compound  functional  d_min(I–Ta), adsorbate I to surface Ta [Å]  C–H bond length in the adsorbate [Å]  C–Si bond length in the adsorbate [Å]  d_max(Si-I) within the adsorbate [Å]
SiI3CH3/TaSi2(10-12) (Si-terminated)  rev-vdW-DF2  3.09  1.10  1.87  2.54